LDA predicts that Sc substituting for Ta in 2H-TaSe2 (space group P63/mmc) (1 in 8) (remark: doubtful: it includes the strain energy of another functional's geometry) has a substitution energy of -0.69 eV. r2SCAN+D3(BJ) gives a (010)-oriented surface of Ag2Te3 (space group Immm) (13.0-Å-thick slab) (remark: doubtful) a density of states within about 0.2 eV of the Fermi level of 0.275 states/eV per atom.